First-principles data

Crystal	Symmetry	Functional	Result
BaRhPF	P4/nmm, tetragonal	r2SCAN	transport spin polarization 28 %
ordered Cd0.25Zn0.75S	P-43m, cubic	r2SCAN	shear modulus μ 29.0 GPa; modulus of elasticity 76.7 GPa; Poisson's ratio σ 0.33; density 4.33 g/cc; bulk modulus 73.2 GPa; universal anisotropy index A^U 0.87